Computed values

amorphous In-Zn oxide (In:Zn = 1:3), Zn atom (neighbours O at 1.92, 1.95 and 1.98 Å; H at 1.63 Å; nearest metal Zn at 2.82 Å; 1.63 Å from the defect) at an O vacancy holding two H (charge +1; as two H on metals; the missing O was bonded to 1 In and 3 Zn; nearest metals Zn at 1.9 Å, Zn at 2.1 Å, Zn at 2.2 Å, In at 2.4 Å and Zn at 3.0 Å) | LAK on r2SCAN geometries (remark: a learned potential made the glass; the structure isn't a minimum in HSE06; the isotropic part lacks core polarization; this form is never the stable one in HSE06) | isotropic ⁶⁷Zn hyperfine coupling 24.8 MHz | principal ⁶⁷Zn hyperfine value (smallest in size) 17.8 MHz | principal ⁶⁷Zn hyperfine value (middle in size) 21.9 MHz | principal ⁶⁷Zn hyperfine value (largest in size) 34.6 MHz
decomposition of chemisorbed or physisorbed AlH<sub>2</sub> to surface-bound AlH and H on Al/Sc-terminated Al<sub>3</sub>Sc(111) | harmonic transition-state theory on r2SCAN+rVV10//rev-vdW-DF2 (remark: the same calculation in rev-vdW-DF2 missed its lab check on barriers) | log10 of the forward rate constant in s⁻¹ (200 °C) 9.8 | log10 of the forward rate constant in s⁻¹ (300 °C) 10.4 | log10 of the forward rate constant in s⁻¹ (400 °C) 10.8 | log10 of the backward rate constant in s⁻¹ (300 °C, per site at unit coverages) 8.3
Ru (P6<sub>3</sub>/mmc), freestanding 0.7-nm-thick (10-10)-oriented thin film, 6 atomic layers thick, both surfaces Ru-terminated and cut 0.78 Å above the subsurface layer, ordered O overlayer of 8.7 atoms nm⁻² on top, T = 300 K, current in the [1-210] direction | DFT-r2SCAN (remark: not checked against measurements; magnetic here, unlike the bulk, perhaps spuriously; functionals differ widely on its moments) | ballistic conductance per width (Fermi level shifted by -0.2 eV) 11.5 G₀/nm | ballistic conductance per width (Fermi level shifted by -0.1 eV) 12.1 G₀/nm | ballistic conductance per width (Fermi level shifted by +0.1 eV) 12.8 G₀/nm | ballistic conductance per width (Fermi level shifted by +0.2 eV) 13.0 G₀/nm
a 5-layer stack of WS2 in AbA BcB CaC BcB CbC stacking, sites lettered from the bottom, anions in capitals | DFT (LDA) (remark: not checked against measurements; the LDA lacks long-range dispersion) | interlayer binding energy (per interface) 12.24 meV/Å²
cubic BP, antimony-for-boron substitution, q = +1, S = 1/2, n<sub>def</sub> = 1 × 10²⁰ cm⁻³, no scattering by free electrons or holes | r2SCAN + T-matrix and Boltzmann transport (remark: this method missed its lab check on dopants that give free carriers; leaves out scattering by the defect's spin or reorientation) | lattice thermal conductivity at 300 K (with only the defect's mass change) 136 W/(m K) | lattice thermal conductivity at 300 K (with only the defect's force-constant change) 188 W/(m K)
cubic BAs (F-43m), vacancy of As next to a vacancy of B, in its lowest form at each charge | DFT-r2SCAN (remark: not checked against measurements) | relaxation volume (charge 0) -4.0 Å³ | slope of the formation energy with tensile biaxial strain in the (001) plane (charge 0) 54 meV/% | slope of the formation energy with tensile strain under uniaxial stress along [110] (charge 0, minimum over orientations) 3 meV/% | slope of the formation energy with tensile strain under uniaxial stress along [110] (charge 0, maximum over orientations) 51 meV/%
benzotriazole adsorbed on Si(100)-(2×1), with one H on each dimer atom, coverage 0.85 per nm², intact | r2SCAN+rVV10 (remark: not checked against measurements) | adsorption energy (negative if bound) -0.40 eV
first transition state in the aqueous cleavage of the Si-O bond of Si(C2H5)(OH)2-OSiH3 (a cluster model of a low-k film or a silane's monolayer) by HF, 3 further explicit waters, etchant at 1 mol/L, associative path; at this point: Si-F forms and H transfer | B3LYP-D4/C-PCM | Si-O distance (bond to the leaving group) 1.704 Å | magnitude of the imaginary frequency 152 cm-1 | Si-F distance (forming bond) 2.129 Å | angle between the forming bond and the bond to the leaving group 173 degrees
tetragonal ZrO<sub>2</sub>:Ce (P42/nmc, Ce at 6.25% of cations), relaxed lattice parameters and positions (zero stress), one Zr<sub>30</sub>Ce<sub>2</sub>O<sub>64</sub> SQS, no configurational averaging | HSE06 on r2SCAN+rVV10 geometries (remark: the same calculation in r2SCAN+rVV10 missed its lab check) | energy relative to the polar Pca21 phase 22.5 meV per formula unit
cubic zinc-blende AlN with 16.7% of the cations substituted by Sr and 16.7% by Sn, relaxed lattice parameters and positions (zero stress), one Al<sub>32</sub>Sr<sub>8</sub>Sn<sub>8</sub>N<sub>48</sub> SQS, no configurational averaging | r2SCAN+rVV10 | volume per cation site 25.01 Å³
β-Si<sub>3</sub>N<sub>4</sub>(0001) (clean surface), etch step COF2(g) → COF (on 1 N and 1 Si) + F (on 1 Si) (COF2 breaking its C-F bond), supercell cross-section 1.50 nm² | RPBE//r2SCAN+rVV10 (remark: not checked against measurements; the surface is metastable, as it has a lower form) | reaction energy (from the separated reactants to the product) -4.86 eV
H-passivated Ge(110), reaction SiHCl3(g) + H* → SiHCl2* + HCl(g) (exchange with a surface group; the two bonds swap partners) at a surface Ge atom, periodic surface cell, 1.36 nm² | ωB97M-V//r2SCAN+rVV10 (remark: not checked against measurements) | adsorption energy before reaction (negative if bound) -0.32 eV | reaction energy (from the separated reactants to the separated products) 0.62 eV | reaction energy (from the separated reactants to the adsorbed products, before desorption) 0.39 eV | desorption energy of the gaseous product 0.23 eV
Al–Ti co-doped polar o-phase HfO<sub>2</sub> (Pca2_1) with Al on 12.5% and Ti on 6.25% of cation sites, compensated by vacancies on 3.12% of O sites, stress-free, single Hf<sub>26</sub>Al<sub>4</sub>Ti<sub>2</sub>O<sub>62</sub> special quasirandom structure, collective polarization reversal through the nonpolar tetragonal intermediate | HSE06 on r2SCAN+rVV10 geometries (remark: not checked against measurements; the polar phase is strongly distorted; includes an atom's hop to another site; the tetragonal structure is distorted) | switching barrier 27.1 meV per formula unit
gaseous SnMe2(vinyl), name: dimethyl(vinyl)tin | ωB97X-D3(BJ) | shortest Sn-C distance (center to ligand) 2.132 Å | longest Sn-C distance (center to ligand) 2.150 Å | smallest C-Sn-C angle 106 degrees | largest C-Sn-C angle 109 degrees
gas-phase reaction Mg(NEtMe)2 → MgH(NEtMe) + MeN=CHMe | ωB97M(2)//PBE0-D3(BJ) (remark: not checked against measurements) | activation enthalpy at 298 K (one step) 121.8 kJ/mol
gaseous BBr3(SMe2), name: tribromo(dimethyl sulfide)boron | ωB97M-V//ωB97X-D3(BJ) | S 3p share of the extra electron's orbital in the fragmented anion 79 % | Br 4p share of the extra electron's orbital in the fragmented anion 14 % | H 1s share of the extra electron's orbital in the fragmented anion 4 % | root-mean-square radius of the extra electron's orbital in the fragmented anion 1.8 Å
gas-phase dissociation NbO(OMe)2⁻ → Nb(OMe)2 + O⁻ | ωB97M-V//ωB97X-D3(BJ) (remark: not checked against measurements) | dissociation energy at 0 K 6.54 eV
isolated Ru atom adsorbed at the B-type ledge of Ni(111) (triangular microfacet geometry) | transition-state theory on r2SCAN+rVV10 with RPBE's prefactor (remark: this method missed its lab check on barriers; the adatom is metastable, as it's lower once it enters or rearranges the surface) | rate per path of descending the step by a hop (25 °C) 0.63 s⁻¹ | rate per path of descending the step by a hop (100 °C) 200 s⁻¹ | rate per path of descending the step by a hop (250 °C) 140000 s⁻¹ | rate per path of descending the step by a hop (400 °C) 5.2e+06 s⁻¹
cyclo[C(CH3)(SiH2)CHCHCHCH] adsorbed on Si-terminated PtSi(011) (axes b < a < c) | rev-vdW-DF2 | net Bader charge on the adsorbate -0.70 e | work function change on adsorption (one adsorbate per 1.58 nm²) -0.42 eV | highest harmonic wavenumber of the adsorbate 3102 cm-1
non-crystalline SiO<sub>2</sub> with 4.1 surface OH groups per square nanometer, reaction O-H* + GaCl3 → O-GaCl2* + HCl, simulation cell cross-section 1.45 nm² | HSE06-D3(BJ)//r2SCAN+rVV10 (remark: r2SCAN+rVV10 missed its lab check on barriers; one patch of a glass that a learned potential made; the reference surface relaxed to a lower form; the slab has a lower form) | transition-state energy (relative to the separated reactants) -0.46 eV
adlayer of MeCp on Si-terminated ZrSi2(021) (axes c < a < b), cell cross-section 0.92 nm^2 | rev-vdW-DF2 (remark: not checked against measurements) | mean formation energy per adsorbate (1.1 per nm², against CH4(g) and H2(g)) 5.39 eV | mean formation energy per adsorbate (2.2 per nm², against CH4(g) and H2(g)) 5.58 eV | mean formation energy per adsorbate (3.3 per nm², against CH4(g) and H2(g)) 5.86 eV | mean formation energy per adsorbate (4.4 per nm², against CH4(g) and H2(g)) 6.10 eV | mean formation energy per adsorbate (5.5 per nm², against CH4(g) and H2(g)) 6.51 eV
bcc W(110) under a thin melt-quenched SiO2 layer, layer of 40 atoms per nm², mean of 2 samples, 114 Å² surface cell | PBEsol + Boltzmann transport (remark: the same calculation in r2SCAN missed its lab check; a learned potential made the layer) | diffuseness 1 - p of electron scattering (share of drift momentum lost, 0 if specular) 0.676 | added resistivity times thickness per surface of a thick film (averaged over current directions) 9.08 μΩ cm nm | added resistivity times thickness per surface of a thick film (current along [001]) 11.11 μΩ cm nm | added resistivity times thickness per surface of a thick film (current along [1-10]) 7.05 μΩ cm nm
the C54 TiSi2(001) / 4 atomic planes of hcp Ti(0001) / C54 TiSi2(001) junction, listed from the bottom up, matched at 7:19:7 surface cells, strained by up to 1.2%, each crystal's close-packed rows turned from the last one's by 11° then 11°, with a the shortest axis and c the longest | DFT-r2SCAN (remark: an idealized interface; a lower structure may exist) | interlayer spacing (between the lower TiSi2 and the Ti) 2.15 Å | shortest Si-Ti distance (between the lower TiSi2 and the Ti) 2.49 Å | shortest Ti-Ti distance (between the lower TiSi2 and the Ti) 2.62 Å
clean surface of InGaZnO<sub>4</sub> in the amorphous phase, F atom (bonded to Ga of the surface; F-surface Ga 1.75 Å) of reacted NF3 (split into NO (with O from the slab, on O), F (on In and Zn) and 2 × F (on Ga)), surface concentration Γ = 0.86 nm⁻² | HSE06 ΔSCF on r2SCAN+rVV10 geometries (remark: not checked against measurements; one small patch, and a learned potential made the glass; other products may be lower) | core-level F 1s binding-energy shift (relative to F bonded to N in gaseous NF3) -4.87 eV